First-principles data

Compound; Method; Remark; Bond-breaking enthalpy at 298 K [kJ/mol]
gas-phase reaction TeMe(NHMe) → TeMe + NHMe; r²SCAN-D4//PBE0-D3(BJ); "not checked against measurements; spin-orbit coupling is treated only roughly"; 173.0